## 1T-TaS2 (P-3m1)
r2SCAN+D3(BJ) results
electronic density of states near the Fermi level (within about 0.4 eV): 0.458 states/eV per atom